orthorhombic Ga4Y3 (space group Cmcm, orthorhombic) / r2SCAN meta-GGA / calculated bandgap 0.0 eV
tetragonal La3Co2C2N3 (space group I4/mmm, tetragonal) / r2SCAN meta-GGA / occupation n_2p per C atom 2.9 / occupied C 2p band center relative to the Fermi level -5.50 eV / occupation n_2p per N atom 3.8 / occupied N 2p band center relative to the Fermi level -3.70 eV
rhombohedral PuScLi2O6 (space group R3, rhombohedral) / r2SCAN meta-GGA / splitting between the top valence band and the next same-spin band 0.01 eV
orthorhombic Nb2BaO6 (space group Pmma, orthorhombic) / r2SCAN shifted to the HSE06 gap / absorption threshold for vertical transitions at α = 1 μm⁻¹ 3.91 eV / calculated energy difference ΔE (absorption onset minus band gap) 0.64 eV / absorption threshold for vertical transitions at α = 10 μm⁻¹ 4.23 eV / direct absorption coefficient at 589 nm 0.00 per μm / ideal PCE at 0.5 μm absorber thickness (direct transitions only) 0.1 %